{"formula": "Sb2POCl", "sg": "#129", "xc": "DFT (r2SCAN)", "remark": "doubtful: it includes the strain energy of another functional's geometry", "ΔH_f [eV atom⁻¹]": -0.63}
{"formula": "CuPt-ordered In2AsSb", "sg": "#160", "xc": "DFT-PBE", "ΔH_f [eV atom⁻¹]": -0.17}